Q: What does HSE06 give for CuLi3Cs4Se2S2 [P-4m2, No. 115]?
A: The theoretical bandgap is 2.8 eV.

Q: What does r2SCAN give for Au8PdRh6Ru9 [P-62m, No. 189]?
A: The B0 is 225 GPa.

Task: estimate the r2SCAN result for MoSc22YSe24S24 [P1, No. 1].
Answer: volume 22 Å3/atom

Q: What does r2SCAN give for an InCuFe2Ta2HfSb2(132) slab [Imm2, No. 44] (no spin) (remark: may be polar)?
A: The specific surface energy is 2.0 J m⁻².

Task: estimate the HSE06 result for Zn8P2SeS3Br2 [P-4].
Answer: net magnetic moment μ 0.0 μB per atom

Q: What does PBEsol give for Th4Al2N3 [P-3m1, No. 164]?
A: The volume is 19 Å3/atom.

Task: estimate the r2SCAN result for a PdMgTeO6(10-11) slab [P321, No. 150] (remark: may be polar).
Answer: specific surface energy 1.3 J m⁻²

Task: estimate the r2SCAN result for the (102) surface of LiTi2N3 [Fddd].
Answer: specific surface energy 1.4 J m⁻²

Task: estimate the r2SCAN result for Li3SiS [R-3m, No. 166].
Answer: B0 45 GPa

Q: What does r2SCAN+rVV10 give for Hg4MgSeS4 [P1, No. 1]?
A: The D_calc is 6.71 g/cm^3 and the cohesive energy per atom is 2.45 eV per atom.

Task: estimate the r2SCAN result for SrBa3Ge2 [P-62m, No. 189].
Answer: B0 26 GPa

Q: What does r2SCANh give for Zn16AuGe8Si8As31 [P1, No. 1]?
A: The volume is 22 Å3/atom.

Q: What does r2SCAN give for Al2Sc6Ba7O19 [P6_3/mmc, No. 194]?
A: The D_calc is 5.13 g/cm^3, the energy relative to competing phases is -14 meV per atom and the cohesive energy per atom is 6.37 eV per atom.

Task: estimate the r2SCAN+rVV10, against HSE06's band edges result for a Li_{Zn} center in Zn3CdO4 [Pmn2_1, No. 31] (remark: with a trapped carrier that spread in a larger cell).
Answer: acceptor CTL w.r.t. VBM 0.21 eV and deepest defect transition level, from the nearer of the VBM and CBM 0.21 eV

Task: estimate the r2SCAN result for chalcopyrite CdSiP2.
Answer: electronic dielectric permittivity εel (r2SCAN meta-GGA) 9.61

Q: What does r2SCAN+rVV10 give for Mg7Rb2Te8 [P-4m2, No. 115]?
A: The E_form is -1.1 eV per atom.

Task: estimate the r2SCAN result for NbTa [Cmmm, No. 65].
Answer: B0 189 GPa

Q: What does r2SCAN give for Nb2Ga2Sr3BaO12 [P4_2/mcm, No. 132]?
A: The E_form is -3.0 eV per atom.

Q: What does r2SCAN give for PbSr2Li6O6 [R-3, No. 148]?
A: The E_form is -2.1 eV per atom.

Task: estimate the r2SCAN+U result for ScMnSm2O6 [P-1, No. 2].
Answer: volume 12 Å3/atom

Q: What does r2SCAN give for Sc2Ba3Te2O12 [P4_2/mcm, No. 132]?
A: The D_calc is 5.88 g/cm^3 and the cohesive energy per atom is 5.40 eV per atom.

Task: estimate the r2SCAN+rVV10 result for a Sc2CuTlS4(001) slab [P2/m, No. 10].
Answer: specific surface energy 0.3 J m⁻²

Task: estimate the r2SCAN+U result for ReTi5O12 [P-1, No. 2].
Answer: largest local moment 0.73 μ_B, saturation magnetisation μ_0M_s 0.00 T and energy of the lowest non-ferromagnetic order relative to the ferromagnetic state -89 meV per magnetic atom

Q: What does r2SCAN give for SrSi4O9 [P321, No. 150]?
A: The theoretical bandgap is 5.5 eV.

Task: estimate the r2SCAN+rVV10 result for MnTe2 [P-3m1, No. 164].
Answer: E_form -0.4 eV per atom
As measured, MnTe2 (Pa-3) has a formation enthalpy of -30 kcal/mol (298 K).

Task: estimate the HSE06 result for NaRbGe2O5 [P2_1/c, No. 14].
Answer: E_form -1.8 eV per atom

Task: estimate the r2SCAN result for a Heusler InHfAu2(110) slab.
Answer: electron work function 4.6 eV

Q: What does the study of adsorption in BEEF-vdW (on RPBE's structures) give for a Nb8O9N7(001) slab [Pmm2, No. 25] (slab: large)?
A: The BEEF-vdW ensemble standard deviation of the CO adsorption energy is 0.13 eV.

Task: estimate the the study of doping limits (r2SCAN, against HSE06's band edges) result for RbBiO2 [C2/c].
Answer: VBM-referenced Fermi energy at the hole-doping limit 0.32 eV

Task: estimate the r2SCAN result for Cu3AcO4 [Pm-3n, No. 223].
Answer: volume 13 Å3/atom

Q: What does r2SCAN give for a TiCrN2(001) slab [I4_1/amd, No. 141]?
A: The electron work function is 3.1 eV.

Task: estimate the r2SCAN result for ZrBaO3 [Imma, No. 74].
Answer: ionisation energy of a hydrogen-like donor 4.72 meV, donor Bohr radius 28.4 Å and static relative permittivity εr screening a point charge 53.3